Calculated properties

DD-RSH-CAM predicts that berlinite (AlPO4) (No. 152) has a calculated band-gap energy of 10.93 eV. Experimentally, AlPO4 (phase not stated) has an optical gap of 8.1 eV.

r2SCAN+rVV10 predicts that SrYAuTe3 (No. 63) has a calculated band-gap energy of 0.91 eV.

r²SCAN predicts that SrPbSb2O8 (No. 2) has a calculated band-gap energy of 0.82 eV.

r2SCAN+rVV10 gives CoAl2Se4 (No. 82) a calculated band-gap energy of 1.50 eV.

r2SCAN0 gives NaLi2Ti3H3F18 (P1) a calculated band-gap energy of 7.99 eV.

HSE06 gives Nb2MoO6 (No. 33) a calculated band-gap energy of 1.38 eV.

HSE06 gives Y5Sb3O14 (No. 6) a calculated band-gap energy of 3.76 eV.

r2SCAN+rVV10 gives NbSn2Bi (No. 129) a calculated band-gap energy of 0.00 eV.

an optimally tuned hybrid predicts that CaB2O4 (No. 14) has a calculated band-gap energy of 10.21 eV.

HSE06 predicts that Ba3CeNi2O9 (No. 194) has a calculated band-gap energy of 3.14 eV.

r²SCAN gives LiAg2VO4 (No. 20) a calculated band-gap energy of 2.07 eV.

HSE06 with spin-orbit coupling gives BiPa2S6 (No. 147) a calculated band-gap energy of 0.81 eV.